{"compound": "TiMo2C2", "space_group": "R-3m, No. 166", "method": "DFT-LDA", "spin-fluctuation repulsion μs": 0.12}
{"compound": "ScPt2Be3", "space_group": "P6/mmm, No. 191", "method": "DFT-LDA", "spin-fluctuation repulsion μs": 0.15}
{"compound": "Ba2TlBi2", "space_group": "Immm, No. 71", "method": "DFT-LDA", "spin-fluctuation repulsion μs": 1.29}
{"compound": "Pd3BH", "space_group": "R3c, No. 161", "method": "DFT-LDA", "spin-fluctuation repulsion μs": 0.02}
{"compound": "Hf2Zr5NbN8", "space_group": "Immm, No. 71", "method": "DFT-LDA", "spin-fluctuation repulsion μs": 0.07}